DFT results

crystal; space group; case; method; remark; result
La4In3; R-3; (11-20) surface, 14.6 Å film; HSE06; -; theoretical band gap 0.0 eV
RbAg2Cl3; Immm; (010) surface, 8.2 Å film; LDA; -; theoretical band gap 2.0 eV
tetragonal PdPt₄Ti₅; P4/mmm, no. 123; (110)-oriented surface, slab thickness = 7.9 Å; vdW-DF2; -; work function 4.4 eV
hexagonal Ag₁₅Pd; P-6m2, no. 187; neutral Agᵢ, in the silver-rich limit, using a cell of 32 atoms; PBEsol; doubtful; defect formation energy 3.9 eV
monoclinic tungsten monoboride (WB); C2/c, no. 15; Pb_W, 1 out of 14; PBEsol; -; density of states within about 0.4 eV of the Fermi level 0.406 states/eV per atom
orthorhombic Pd₃PtFe₄; Cmmm, no. 65; neutral V_Pd (site 2 of 3), 32-atom supercell, elemental reference states; BEEF-vdW; doubtful: it includes the strain energy of another functional's geometry; defect formation energy 1.5 eV
orthorhombic SnInTa₄C₂; Amm2, no. 38; -; r2SCAN; -; density of states within about 0.4 eV of the Fermi level 0.433 states/eV per atom
Sc4Ti4SiGe3; I4mm; -; PBEsol; -; energy of formation -0.8 eV/atom
orthorhombic aluminium orthovanadate (AlVO₄); Cmcm, no. 63; (110)-oriented surface, slab thickness = 9.1 Å; r2SCAN; -; theoretical smallest direct gap 1.418 eV
orthorhombic Au₄TiMg; Cmmm, no. 65; -; MACE-MPA-0 (machine-learned potential); without LO-TO splitting; top optical phonon 244 cm-1
tetragonal BiSc₂O₂; I4/mmm, no. 139; -; r2SCAN; -; volume 17 Å³/atom
monoclinic CrTa₂S₅Se; Cm, no. 8; two-dimensional (2D) nanosheet, 1L nanosheet; HISS; -; theoretical band gap 0.0 eV
monoclinic W₂NbS₃Te₃; Cm, no. 8; -; HISS; -; density of states within about 0.4 eV of the Fermi level 0.233 states/eV per atom
kesterite copper zinc tin selenide; -; Mo_Sn, 1 out of 4; r2SCAN; -; "lattice constant a 5.680 Å; lattice constant c 11.31 Å; mean distance from the doped site to its 4 nearest neighbours 2.457 Å; change in volume per atom -1.265 %"
monoclinic Al₄NiSc; P2₁/m, no. 11; (110)-oriented surface, slab thickness = 7.6 Å; r2SCAN; -; density of states within about 0.2 eV of the Fermi level 0.531 states/eV per atom
trigonal MoTi₂CrN₄; P3m1, no. 156; (11-20)-oriented surface, slab thickness = 7.0 Å; HSE06; doubtful: the average over energy may be far from the value at the Fermi level itself, and can even change the other way; density of states within about 0.2 eV of the Fermi level 0.322 states/eV per atom
orthorhombic Zn₅Pd₆Mg; Cmmm, no. 65; neutral Mg_Zn (site 3 of 3), calculated in a cell of 36 atoms; r2SCAN; -; density of states within about 0.4 eV of the Fermi level 0.247 states/eV per atom
hexagonal Ga₃CoTi₂; P6₃/mmc, no. 194; (10-10)-oriented surface, slab thickness = 4.3 Å; r2SCAN; -; "density of states within about 0.2 eV of the Fermi level 0.794 states/eV per atom; spin polarisation near the Fermi level -6.33 %; largest spin moment on one atom 1.140 μB"
monoclinic RuTiZr₂N₄; P2₁/m, no. 11; neutral Ti_Zr (site 1 of 2), 32-atom supercell, elemental reference states; r2SCAN; -; defect formation energy 0.0 eV
tetragonal ZnCdSi₂As₄; I-4, no. 82; Ag_Cd, 1 out of 5; r2SCAN; -; "theoretical widest gap near the Fermi level 1.157 eV; theoretical gap between filled and empty levels 0.000 eV"
Sc3PdNi2; P4/mmm; (110) surface, 4.5 Å film; r2SCAN; -; work function 3.3 eV
Al8Si; I4/mmm; Tl substituting for Al (next to 10 Al and 2 Si), 1 in 64; HSE06; -; density of states within about 0.4 eV of the Fermi level 0.361 states/eV per atom
orthorhombic Al₂Ni₂TaTiSi₂; Pmm2, no. 25; -; r2SCAN; -; mean distance from Si to its 12 nearest neighbours 2.694 Å
monoclinic Ta₃Zr₂Ge₄; P2₁/c, no. 14; (010)-oriented surface, slab thickness = 13.9 Å; r2SCAN; -; surface energy 2.2 J/m2